First-principles data

orthorhombic HfSi2O3N2 (Pbam), temperature: 300, grain: 20 | Boltzmann equation in PET-MAD, on a structure that the potential relaxed and DFT didn't | direction-averaged lattice thermal conductivity at 300 K from the phonon BTE with a machine-learning interatomic potential 24.46 W m-1 K-1 | mean lattice contribution to the thermal conductivity at 300 K with all elements monoisotopic (Boltzmann equation, machine-learnt potential) 24.67 W m-1 K-1 | mean relative phonon linewidth at 300 K (BTE, machine-learning potential) 0.87 % | fractional contribution of the wave-like channel to κph at T = 300 K from the BTE using a machine-learning potential (MLP) 0.96 % | relative contribution of four-phonon processes to the scattering of heat-carrying modes at 300 K, from the Boltzmann transport equation with a machine-learned potential 5.8 % | phonon MFP at 50% of cumulative κL at 300 K from the Boltzmann transport equation with an MLIP 86.6 nm
rhombohedral Be2GeO4 (R-3), temperature: 300 | Boltzmann equation in PET-MAD, on a structure that the potential relaxed and DFT didn't | direction-averaged lattice thermal conductivity at 300 K from the phonon BTE with a machine-learning interatomic potential 30.66 W m-1 K-1 | lattice thermal conductivity along the most conductive direction at 300 K from the Boltzmann transport equation with a machine-learned potential 39.94 W m-1 K-1 | phonon thermal conductivity κph in the direction where it is lowest, from the Boltzmann equation with an ML potential at 300 K 26.03 W m-1 K-1 | max-to-min anisotropy ratio of the phonon thermal conductivity at 300 K from BTE calculations with a machine-learned force field 1.53 | mean lattice contribution to the thermal conductivity at 300 K with all elements monoisotopic (Boltzmann equation, machine-learnt potential) 32.23 W m-1 K-1 | mean relative phonon linewidth at 300 K (BTE, machine-learning potential) 0.40 %
CdGe14Se2 (P-3m1), temperature: 300 | Boltzmann equation in PET-MAD, on a structure that the potential relaxed and DFT didn't | direction-averaged lattice thermal conductivity at 300 K from the phonon BTE with a machine-learning interatomic potential 8.91 W m-1 K-1 | lattice thermal conductivity along the most conductive direction at 300 K from the Boltzmann transport equation with a machine-learned potential 10.76 W m-1 K-1 | phonon thermal conductivity κph in the direction where it is lowest, from the Boltzmann equation with an ML potential at 300 K 5.21 W m-1 K-1 | max-to-min anisotropy ratio of the phonon thermal conductivity at 300 K from BTE calculations with a machine-learned force field 2.06 | mean lattice contribution to the thermal conductivity at 300 K with all elements monoisotopic (Boltzmann equation, machine-learnt potential) 9.54 W m-1 K-1 | mean relative phonon linewidth at 300 K (BTE, machine-learning potential) 1.59 %
trigonal Ga2AlN3 (P3m1), temperature: 300 | Boltzmann equation in PET-MAD, on a structure that the potential relaxed and DFT didn't | direction-averaged lattice thermal conductivity at 300 K from the phonon BTE with a machine-learning interatomic potential 140.65 W m-1 K-1 | lattice thermal conductivity along the most conductive direction at 300 K from the Boltzmann transport equation with a machine-learned potential 156.57 W m-1 K-1 | phonon thermal conductivity κph in the direction where it is lowest, from the Boltzmann equation with an ML potential at 300 K 108.80 W m-1 K-1 | max-to-min anisotropy ratio of the phonon thermal conductivity at 300 K from BTE calculations with a machine-learned force field 1.44 | mean lattice contribution to the thermal conductivity at 300 K with all elements monoisotopic (Boltzmann equation, machine-learnt potential) 157.66 W m-1 K-1 | mean relative phonon linewidth at 300 K (BTE, machine-learning potential) 0.25 %
hexagonal FeAlBP3O12 (P63), temperature: 300 | Boltzmann equation in PET-OMat, on a structure that the potential relaxed and DFT didn't (remark: without scattering by spins) | direction-averaged lattice thermal conductivity at 300 K from the phonon BTE with a machine-learning interatomic potential 4.96 W m-1 K-1 | lattice thermal conductivity along the most conductive direction at 300 K from the Boltzmann transport equation with a machine-learned potential 6.29 W m-1 K-1 | phonon thermal conductivity κph in the direction where it is lowest, from the Boltzmann equation with an ML potential at 300 K 4.29 W m-1 K-1 | max-to-min anisotropy ratio of the phonon thermal conductivity at 300 K from BTE calculations with a machine-learned force field 1.47 | mean lattice contribution to the thermal conductivity at 300 K with all elements monoisotopic (Boltzmann equation, machine-learnt potential) 4.97 W m-1 K-1 | lattice thermal conductivity κa at 300 K (Boltzmann transport, ML potential) 4.29 W m-1 K-1
tetragonal SnO2 (P42/mnm), temperature: 300 | Boltzmann equation in PET-MAD, on a structure that the potential relaxed and DFT didn't | direction-averaged lattice thermal conductivity at 300 K from the phonon BTE with a machine-learning interatomic potential 44.78 W m-1 K-1 | lattice thermal conductivity along the most conductive direction at 300 K from the Boltzmann transport equation with a machine-learned potential 59.56 W m-1 K-1 | phonon thermal conductivity κph in the direction where it is lowest, from the Boltzmann equation with an ML potential at 300 K 37.39 W m-1 K-1 | max-to-min anisotropy ratio of the phonon thermal conductivity at 300 K from BTE calculations with a machine-learned force field 1.59 | mean lattice contribution to the thermal conductivity at 300 K with all elements monoisotopic (Boltzmann equation, machine-learnt potential) 47.47 W m-1 K-1 | mean relative phonon linewidth at 300 K (BTE, machine-learning potential) 0.67 %; vs experiment: thermal conductivity 30.3 W/(m K) (ceramic, 311 K, 98% SnO2, bulk density 6.62 g/cm3)
tetragonal Be3Se2S (I-4m2), temperature: 300 | Boltzmann equation in PET-MAD, on a structure that the potential relaxed and DFT didn't | direction-averaged lattice thermal conductivity at 300 K from the phonon BTE with a machine-learning interatomic potential 70.06 W m-1 K-1 | lattice thermal conductivity along the most conductive direction at 300 K from the Boltzmann transport equation with a machine-learned potential 80.27 W m-1 K-1 | phonon thermal conductivity κph in the direction where it is lowest, from the Boltzmann equation with an ML potential at 300 K 49.62 W m-1 K-1 | max-to-min anisotropy ratio of the phonon thermal conductivity at 300 K from BTE calculations with a machine-learned force field 1.62 | mean lattice contribution to the thermal conductivity at 300 K with all elements monoisotopic (Boltzmann equation, machine-learnt potential) 99.35 W m-1 K-1 | mean relative phonon linewidth at 300 K (BTE, machine-learning potential) 0.23 %
trigonal CaMgHgP2 (P3m1), temperature: 300 | Boltzmann equation in PET-MAD, on a structure that the potential relaxed and DFT didn't | direction-averaged lattice thermal conductivity at 300 K from the phonon BTE with a machine-learning interatomic potential 2.25 W m-1 K-1 | lattice thermal conductivity along the most conductive direction at 300 K from the Boltzmann transport equation with a machine-learned potential 2.41 W m-1 K-1 | phonon thermal conductivity κph in the direction where it is lowest, from the Boltzmann equation with an ML potential at 300 K 1.94 W m-1 K-1 | max-to-min anisotropy ratio of the phonon thermal conductivity at 300 K from BTE calculations with a machine-learned force field 1.24 | mean lattice contribution to the thermal conductivity at 300 K with all elements monoisotopic (Boltzmann equation, machine-learnt potential) 2.28 W m-1 K-1 | mean relative phonon linewidth at 300 K (BTE, machine-learning potential) 2.52 %
tetragonal Be2SiO4 (I-42d), temperature: 300 | Boltzmann equation in PET-MAD, on a structure that the potential relaxed and DFT didn't | direction-averaged lattice thermal conductivity at 300 K from the phonon BTE with a machine-learning interatomic potential 89.28 W m-1 K-1 | lattice thermal conductivity along the most conductive direction at 300 K from the Boltzmann transport equation with a machine-learned potential 89.63 W m-1 K-1 | phonon thermal conductivity κph in the direction where it is lowest, from the Boltzmann equation with an ML potential at 300 K 88.56 W m-1 K-1 | max-to-min anisotropy ratio of the phonon thermal conductivity at 300 K from BTE calculations with a machine-learned force field 1.01 | mean lattice contribution to the thermal conductivity at 300 K with all elements monoisotopic (Boltzmann equation, machine-learnt potential) 90.52 W m-1 K-1 | mean relative phonon linewidth at 300 K (BTE, machine-learning potential) 0.28 %
Li3Bi3Te2O12 (Ia-3d), temperature: 300 | Boltzmann equation in PET-MAD, on a structure that the potential relaxed and DFT didn't | direction-averaged lattice thermal conductivity at 300 K from the phonon BTE with a machine-learning interatomic potential 1.33 W m-1 K-1 | lattice thermal conductivity along the most conductive direction at 300 K from the Boltzmann transport equation with a machine-learned potential 1.33 W m-1 K-1 | phonon thermal conductivity κph in the direction where it is lowest, from the Boltzmann equation with an ML potential at 300 K 1.33 W m-1 K-1 | max-to-min anisotropy ratio of the phonon thermal conductivity at 300 K from BTE calculations with a machine-learned force field 1.00 | mean lattice contribution to the thermal conductivity at 300 K with all elements monoisotopic (Boltzmann equation, machine-learnt potential) 1.33 W m-1 K-1 | mean relative phonon linewidth at 300 K (BTE, machine-learning potential) 6.17 %
rhombohedral ZnBe4Te5 (R3m), temperature: 300 | Boltzmann equation in PET-MAD, on a structure that the potential relaxed and DFT didn't | direction-averaged lattice thermal conductivity at 300 K from the phonon BTE with a machine-learning interatomic potential 28.69 W m-1 K-1 | lattice thermal conductivity along the most conductive direction at 300 K from the Boltzmann transport equation with a machine-learned potential 33.44 W m-1 K-1 | phonon thermal conductivity κph in the direction where it is lowest, from the Boltzmann equation with an ML potential at 300 K 19.19 W m-1 K-1 | max-to-min anisotropy ratio of the phonon thermal conductivity at 300 K from BTE calculations with a machine-learned force field 1.74 | mean lattice contribution to the thermal conductivity at 300 K with all elements monoisotopic (Boltzmann equation, machine-learnt potential) 34.48 W m-1 K-1 | mean relative phonon linewidth at 300 K (BTE, machine-learning potential) 0.51 %
tetragonal CuBe2GaSe4 (I-4), temperature: 300 | Boltzmann equation in PET-MAD, on a structure that the potential relaxed and DFT didn't | direction-averaged lattice thermal conductivity at 300 K from the phonon BTE with a machine-learning interatomic potential 12.41 W m-1 K-1 | lattice thermal conductivity along the most conductive direction at 300 K from the Boltzmann transport equation with a machine-learned potential 12.95 W m-1 K-1 | phonon thermal conductivity κph in the direction where it is lowest, from the Boltzmann equation with an ML potential at 300 K 11.33 W m-1 K-1 | max-to-min anisotropy ratio of the phonon thermal conductivity at 300 K from BTE calculations with a machine-learned force field 1.14 | mean lattice contribution to the thermal conductivity at 300 K with all elements monoisotopic (Boltzmann equation, machine-learnt potential) 12.69 W m-1 K-1 | mean relative phonon linewidth at 300 K (BTE, machine-learning potential) 0.93 %
monoclinic ScSbS3 (P21/m), temperature: 300 | Boltzmann equation in PET-MAD, on a structure that the potential relaxed and DFT didn't | direction-averaged lattice thermal conductivity at 300 K from the phonon BTE with a machine-learning interatomic potential 3.08 W m-1 K-1 | lattice thermal conductivity along the most conductive direction at 300 K from the Boltzmann transport equation with a machine-learned potential 6.58 W m-1 K-1 | phonon thermal conductivity κph in the direction where it is lowest, from the Boltzmann equation with an ML potential at 300 K 0.96 W m-1 K-1 | max-to-min anisotropy ratio of the phonon thermal conductivity at 300 K from BTE calculations with a machine-learned force field 6.83 | mean lattice contribution to the thermal conductivity at 300 K with all elements monoisotopic (Boltzmann equation, machine-learnt potential) 3.09 W m-1 K-1 | mean relative phonon linewidth at 300 K (BTE, machine-learning potential) 2.05 %
tetragonal Na4WO5 (P41), temperature: 300 | Boltzmann equation in PET-MAD, on a structure that the potential relaxed and DFT didn't | direction-averaged lattice thermal conductivity at 300 K from the phonon BTE with a machine-learning interatomic potential 2.31 W m-1 K-1 | lattice thermal conductivity along the most conductive direction at 300 K from the Boltzmann transport equation with a machine-learned potential 2.75 W m-1 K-1 | phonon thermal conductivity κph in the direction where it is lowest, from the Boltzmann equation with an ML potential at 300 K 2.08 W m-1 K-1 | max-to-min anisotropy ratio of the phonon thermal conductivity at 300 K from BTE calculations with a machine-learned force field 1.32 | mean lattice contribution to the thermal conductivity at 300 K with all elements monoisotopic (Boltzmann equation, machine-learnt potential) 2.31 W m-1 K-1 | mean relative phonon linewidth at 300 K (BTE, machine-learning potential) 3.12 %
Cs2SnTe4 (Pnma), temperature: 300 | Boltzmann equation in PET-MAD, on a structure that the potential relaxed and DFT didn't | direction-averaged lattice thermal conductivity at 300 K from the phonon BTE with a machine-learning interatomic potential 0.29 W m-1 K-1 | lattice thermal conductivity along the most conductive direction at 300 K from the Boltzmann transport equation with a machine-learned potential 0.40 W m-1 K-1 | phonon thermal conductivity κph in the direction where it is lowest, from the Boltzmann equation with an ML potential at 300 K 0.23 W m-1 K-1 | max-to-min anisotropy ratio of the phonon thermal conductivity at 300 K from BTE calculations with a machine-learned force field 1.78 | mean lattice contribution to the thermal conductivity at 300 K with all elements monoisotopic (Boltzmann equation, machine-learnt potential) 0.30 W m-1 K-1 | mean relative phonon linewidth at 300 K (BTE, machine-learning potential) 4.40 %
RbBa2GaTe4 (Pnma), temperature: 300 | Boltzmann equation in PET-MAD, on a structure that the potential relaxed and DFT didn't | direction-averaged lattice thermal conductivity at 300 K from the phonon BTE with a machine-learning interatomic potential 0.27 W m-1 K-1 | lattice thermal conductivity along the most conductive direction at 300 K from the Boltzmann transport equation with a machine-learned potential 0.30 W m-1 K-1 | phonon thermal conductivity κph in the direction where it is lowest, from the Boltzmann equation with an ML potential at 300 K 0.24 W m-1 K-1 | max-to-min anisotropy ratio of the phonon thermal conductivity at 300 K from BTE calculations with a machine-learned force field 1.27 | mean lattice contribution to the thermal conductivity at 300 K with all elements monoisotopic (Boltzmann equation, machine-learnt potential) 0.27 W m-1 K-1 | mean relative phonon linewidth at 300 K (BTE, machine-learning potential) 7.35 %
cubic Mg7NiO8 (Fm-3m), temperature: 300, grain: 20 | Boltzmann equation in PET-OMat, on a structure that the potential relaxed and DFT didn't | direction-averaged lattice thermal conductivity at 300 K from the phonon BTE with a machine-learning interatomic potential 21.79 W m-1 K-1 | lattice thermal conductivity along the most conductive direction at 300 K from the Boltzmann transport equation with a machine-learned potential 21.79 W m-1 K-1 | phonon thermal conductivity κph in the direction where it is lowest, from the Boltzmann equation with an ML potential at 300 K 21.79 W m-1 K-1 | max-to-min anisotropy ratio of the phonon thermal conductivity at 300 K from BTE calculations with a machine-learned force field 1.00 | mean lattice contribution to the thermal conductivity at 300 K with all elements monoisotopic (Boltzmann equation, machine-learnt potential) 23.06 W m-1 K-1 | mean relative phonon linewidth at 300 K (BTE, machine-learning potential) 1.02 %
orthorhombic CdZnNI (Pbca), temperature: 300 | Boltzmann equation in PET-MAD, on a structure that the potential relaxed and DFT didn't | direction-averaged lattice thermal conductivity at 300 K from the phonon BTE with a machine-learning interatomic potential 1.17 W m-1 K-1 | lattice thermal conductivity along the most conductive direction at 300 K from the Boltzmann transport equation with a machine-learned potential 2.05 W m-1 K-1 | phonon thermal conductivity κph in the direction where it is lowest, from the Boltzmann equation with an ML potential at 300 K 0.71 W m-1 K-1 | max-to-min anisotropy ratio of the phonon thermal conductivity at 300 K from BTE calculations with a machine-learned force field 2.89 | mean lattice contribution to the thermal conductivity at 300 K with all elements monoisotopic (Boltzmann equation, machine-learnt potential) 1.24 W m-1 K-1 | mean relative phonon linewidth at 300 K (BTE, machine-learning potential) 4.95 %
Be5Se4S (P-4m2), temperature: 300 | Boltzmann equation in PET-MAD, on a structure that the potential relaxed and DFT didn't | direction-averaged lattice thermal conductivity at 300 K from the phonon BTE with a machine-learning interatomic potential 57.69 W m-1 K-1 | lattice thermal conductivity along the most conductive direction at 300 K from the Boltzmann transport equation with a machine-learned potential 68.12 W m-1 K-1 | phonon thermal conductivity κph in the direction where it is lowest, from the Boltzmann equation with an ML potential at 300 K 36.84 W m-1 K-1 | max-to-min anisotropy ratio of the phonon thermal conductivity at 300 K from BTE calculations with a machine-learned force field 1.85 | mean lattice contribution to the thermal conductivity at 300 K with all elements monoisotopic (Boltzmann equation, machine-learnt potential) 99.72 W m-1 K-1 | mean relative phonon linewidth at 300 K (BTE, machine-learning potential) 0.21 %
tetragonal MgVO2 (P4/mmm), temperature: 300 | Boltzmann equation in PET-OMat, on a structure that the potential relaxed and DFT didn't | direction-averaged lattice thermal conductivity at 300 K from the phonon BTE with a machine-learning interatomic potential 25.80 W m-1 K-1 | lattice thermal conductivity along the most conductive direction at 300 K from the Boltzmann transport equation with a machine-learned potential 27.00 W m-1 K-1 | phonon thermal conductivity κph in the direction where it is lowest, from the Boltzmann equation with an ML potential at 300 K 23.39 W m-1 K-1 | max-to-min anisotropy ratio of the phonon thermal conductivity at 300 K from BTE calculations with a machine-learned force field 1.15 | mean lattice contribution to the thermal conductivity at 300 K with all elements monoisotopic (Boltzmann equation, machine-learnt potential) 26.53 W m-1 K-1 | mean relative phonon linewidth at 300 K (BTE, machine-learning potential) 1.14 %
GaAlO3 (C2/m), temperature: 300 | Boltzmann equation in PET-MAD, on a structure that the potential relaxed and DFT didn't | direction-averaged lattice thermal conductivity at 300 K from the phonon BTE with a machine-learning interatomic potential 24.78 W m-1 K-1 | lattice thermal conductivity along the most conductive direction at 300 K from the Boltzmann transport equation with a machine-learned potential 33.11 W m-1 K-1 | phonon thermal conductivity κph in the direction where it is lowest, from the Boltzmann equation with an ML potential at 300 K 18.33 W m-1 K-1 | max-to-min anisotropy ratio of the phonon thermal conductivity at 300 K from BTE calculations with a machine-learned force field 1.81 | mean lattice contribution to the thermal conductivity at 300 K with all elements monoisotopic (Boltzmann equation, machine-learnt potential) 25.14 W m-1 K-1 | mean relative phonon linewidth at 300 K (BTE, machine-learning potential) 0.95 %
trigonal ScCuZnP2 (P3m1), temperature: 300 | Boltzmann equation in PET-MAD, on a structure that the potential relaxed and DFT didn't | direction-averaged lattice thermal conductivity at 300 K from the phonon BTE with a machine-learning interatomic potential 3.58 W m-1 K-1 | lattice thermal conductivity along the most conductive direction at 300 K from the Boltzmann transport equation with a machine-learned potential 3.90 W m-1 K-1 | phonon thermal conductivity κph in the direction where it is lowest, from the Boltzmann equation with an ML potential at 300 K 2.94 W m-1 K-1 | max-to-min anisotropy ratio of the phonon thermal conductivity at 300 K from BTE calculations with a machine-learned force field 1.33 | mean lattice contribution to the thermal conductivity at 300 K with all elements monoisotopic (Boltzmann equation, machine-learnt potential) 3.62 W m-1 K-1 | mean relative phonon linewidth at 300 K (BTE, machine-learning potential) 2.63 %
hexagonal Zn2W3O8 (P63mc), temperature: 300, grain: 50 | Boltzmann equation in PET-MAD, on a structure that the potential relaxed and DFT didn't | direction-averaged lattice thermal conductivity at 300 K from the phonon BTE with a machine-learning interatomic potential 12.07 W m-1 K-1 | lattice thermal conductivity along the most conductive direction at 300 K from the Boltzmann transport equation with a machine-learned potential 14.66 W m-1 K-1 | phonon thermal conductivity κph in the direction where it is lowest, from the Boltzmann equation with an ML potential at 300 K 6.90 W m-1 K-1 | max-to-min anisotropy ratio of the phonon thermal conductivity at 300 K from BTE calculations with a machine-learned force field 2.12 | mean lattice contribution to the thermal conductivity at 300 K with all elements monoisotopic (Boltzmann equation, machine-learnt potential) 12.32 W m-1 K-1 | mean relative phonon linewidth at 300 K (BTE, machine-learning potential) 1.05 %
HgAl2GeAs4 (I-42m), temperature: 300, grain: 50 | Boltzmann equation in PET-MAD, on a structure that the potential relaxed and DFT didn't | direction-averaged lattice thermal conductivity at 300 K from the phonon BTE with a machine-learning interatomic potential 8.24 W m-1 K-1 | mean lattice contribution to the thermal conductivity at 300 K with all elements monoisotopic (Boltzmann equation, machine-learnt potential) 8.32 W m-1 K-1 | mean relative phonon linewidth at 300 K (BTE, machine-learning potential) 0.76 % | fractional contribution of the wave-like channel to κph at T = 300 K from the BTE using a machine-learning potential (MLP) 1.04 % | relative contribution of four-phonon processes to the scattering of heat-carrying modes at 300 K, from the Boltzmann transport equation with a machine-learned potential 12.7 % | phonon MFP at 50% of cumulative κL at 300 K from the Boltzmann transport equation with an MLIP 154.0 nm